Calculated properties

Compound	Space group	System	Theory	net magnetic moment μ [Bohr magnetons per atom]
Hf2MnSe3S3	Cm	at the lattice parameters of Ti2MnSe3S3	HISS	0.3
strontium iron selenide SrFe2Se6	P-31m	external pressure of 1.5 GPa	MS0	0.4